## KLiPaS3 (space group Cmcm, #63)
HSE06 hybrid DFT results
calculated band gap E_g: 2.4 eV

## Sm5V2O12 (space group C2/m, #12)
HSE06 hybrid DFT results
remark: 4f levels left out
calculated band gap E_g: 1.6 eV